Computed values

GaAlN2 (R3m) was studied in PBEsol, where its mean electron effective mass equals 0.22 electron masses.